Crystal & Space group & Method & Remark & Result & measured \\
\hline
MgSi4O9 & P-1 & HSE06 & - & calculated least direct gap 6.97 eV; density 2.13 g/cm³; energy above competing phases 22 meV/atom & - \\
KBiO3 & R-3 & HSE06 & - & calculated least direct gap 2.88 eV; calculated band gap with spin-orbit coupling 2.80 eV; density 5.77 g/cm³; energy above competing phases -41 meV/atom & KBiO3 (phase not stated): band gap = 2.04 eV \\
cubic ScN & - & HSE06 & - & calculated least direct gap 2.00 eV & smallest direct gap = 2.1 eV (rock-salt) \\
Mg1 O6 V2 & R$\bar{3}$ & HSE06 & - & calculated least direct gap 4.00 eV & - \\
TbP5O14 & P21/c & HSE06 & 4f levels left out & calculated least direct gap 7.53 eV & - \\
Al6 Ga4 Li3 Mg3 N15 Sr4 & P1 & r2SCAN & - & calculated least direct gap 2.89 eV & - \\
Se1 Te1 W1 & Pnnm & HSE06 & - & calculated least direct gap 1.54 eV; calculated band gap with spin-orbit coupling 1.21 eV & - \\
As1 La1 O4 & I4$_1$/amd & HSE06 & - & calculated least direct gap 6.19 eV; density 5.15 g/cm³; energy above competing phases -169 meV/atom & - \\
Al2 Ge1 Te2 & P$\bar{3}$m1 & HSE06 & - & calculated least direct gap 1.32 eV; calculated band gap with spin-orbit coupling 1.25 eV & - \\
orthorhombic GeS$_2$ & - & HSE06 & - & calculated least direct gap 3.61 eV & - \\
Sr9Bi2Te6 & P-4m2 & HSE06 & - & calculated least direct gap 0.80 eV; calculated band gap with spin-orbit coupling 0.30 eV & - \\
Ho2 O14 S2 Te2 Zn1 & P$\bar{1}$ & HSE06 & 4f levels left out & calculated least direct gap 5.99 eV; calculated band gap with spin-orbit coupling 5.81 eV & - \\
Ca6 Hg1 I12 & R$\bar{3}$ & r2SCAN & - & calculated least direct gap 3.91 eV & - \\
Cs2 F10 K2 Mg3 & I4/mmm & HSE06 & - & calculated least direct gap 8.94 eV & - \\
La3Sc2Al3O12 & Ia-3d & HSE06 & - & calculated least direct gap 5.36 eV; density 5.05 g/cm³; energy above competing phases 9 meV/atom & - \\
Ag3TaS4 & P-43m & HSE06 & - & calculated least direct gap 3.33 eV; calculated band gap with spin-orbit coupling 2.70 eV & - \\
Cs4 Hf1 In4 P8 Si1 & I222 & HSE06 & - & calculated least direct gap 2.44 eV & - \\
Cs2KYH6 & R-3m & HSE06 & - & calculated least direct gap 4.06 eV; calculated band gap with spin-orbit coupling 4.05 eV & - \\
B1 Mo1 S3 & P$\bar{3}$m1 & HSE06 & - & calculated least direct gap 2.33 eV; calculated band gap with spin-orbit coupling 1.64 eV & - \\
Hf2 N2 S1 & P$\bar{3}$m1 & r²SCAN+rVV10 & - & calculated least direct gap 2.31 eV & - \\
In2 Mg3 O12 Si3 & P2$_1$/c & HSE06 & - & calculated least direct gap 5.36 eV & - \\
Nd2 O3 & P$\bar{3}$m1 & HSE06 & 4f levels left out & calculated least direct gap 5.68 eV & Nd2 O3 (C-form, Ia-3): optical gap = 4.0 eV (film, 298 K, UV absorption edge) \\
B1 Ga1 O5 Zn2 & Pbam & HSE06 & - & calculated least direct gap 4.50 eV; density 5.61 g/cm³; energy above competing phases 53 meV/atom & - \\
La4 Pb8 S22 V5 & P$\bar{1}$ & HSE06 & - & calculated least direct gap 1.29 eV & - \\